Simulation summary

DFT (r2SCAN) run on AuInMg4 (space group Pmmm) finished: mean Bader charge (Mg) = 1.43 e, mean Bader charge (Au) = -3.24 e, mean Bader charge (In) = -2.46 e
DFT (r2SCAN) run on CaPd4Al3 (space group R-3m) finished: mean Bader charge (Ca) = 1.42 e, mean Bader charge (Pd) = -1.65 e, mean Bader charge (Al) = 1.73 e
DFT (r2SCAN) run on Eu3VO6 (space group Cmc21) finished: mean Bader charge (Eu) = 1.81 e, mean Bader charge (V) = 2.16 e, mean Bader charge (O) = -1.27 e
r2SCAN+rVV10 run on C14H16Cl2N4O4 (space group C2/c) finished: mean Bader charge (C) = 0.59 e, mean Bader charge (H) = 0.22 e, mean Bader charge (O) = -1.20 e, mean Bader charge (N) = -1.36 e, mean Bader charge (Cl) = -0.76 e
r2SCAN+U run on GeO4V (space group Cmmm) finished: mean Bader charge (Ge) = 2.57 e, mean Bader charge (V) = 2.27 e, mean Bader charge (O) = -1.21 e
DFT (r2SCAN) run on WNi3Pt12 (space group P4/mmm) finished: mean Bader charge (W) = 1.46 e, mean Bader charge (Ni) = 0.53 e, mean Bader charge (Pt) = -0.25 e
r2SCAN+rVV10 run on C9H7FN2O (space group P212121) finished: mean Bader charge (C) = 0.22 e, mean Bader charge (H) = 0.23 e, mean Bader charge (O) = -1.22 e, mean Bader charge (N) = -0.81 e, mean Bader charge (F) = -0.70 e
DFT (r2SCAN) run on Ac2Cs3LaO6 (space group C2/m) finished: mean Bader charge (Cs) = 0.79 e, mean Bader charge (La) = 2.06 e, mean Bader charge (Ac) = 2.18 e, mean Bader charge (O) = -1.46 e